DFT results

At the ωB97M-V/SMD//B3LYP-D4 level, acid hydrolysis of the Ga–Sb bond in the GaSb cluster model GaCl₂(H₂O)-SbH₂ by aqueous H₃O⁺ (3 extra explicit H2O, [etchant] = 1 M, hydrolysis pathway) (remark: this method missed its lab check; includes the metal's uptake of water; the metal may hold too few waters) shows an electronic energy of the intermediate relative to the separated reactants (with the bond whole and no new group other than water on the metal) of -16.2 kJ/mol.
According to r²SCAN, an O vacancy near the interface of SiO2 on Si0.5Ge0.5(001) strained to Si (0.4 Å into the amorphous SiO2 from interface 1, at a site bonded to 2 Si) (remark: one site in one model; one charge is only metastable; the same calculation in HSE06 missed its lab check) has a transition level above valence band of Si0.5Ge0.5 (+2/+1) of -0.36 eV, a transition level above valence band of Si0.5Ge0.5 (+2/0) of -1.74 eV and a transition level above valence band of Si0.5Ge0.5 (+1/0) of -3.12 eV.
According to r²SCAN, the complex formed by Si replacing Zr and Ca replacing Zr in baddeleyite (zirconium dioxide) (charge -2, C1 symmetry, local vibrational mode: the 2nd highest of 3) (remark: its lab check passed, but had no case like this) has an isotope shift of the harmonic wavenumber (³⁰Si in place of ²⁸Si at the defect's Si) of -7.1 cm-1 and an isotope shift of the harmonic wavenumber (¹⁸O in place of ¹⁶O at an O 1.66 Å from the defect's Si) of -17.7 cm-1.
At the rev-vdW-DF2 level, the Si-terminated HfSi(210) slab with SiI₂ adsorbed (bulk axes b < c < a) (remark: this method missed its lab check on binding energies) shows a harmonic free energy of adsorption at 10 Pa (200 °C) of -1.87 eV, a harmonic free energy of adsorption at 10 Pa (300 °C) of -1.60 eV and a harmonic free energy of adsorption at 10 Pa (400 °C) of -1.34 eV.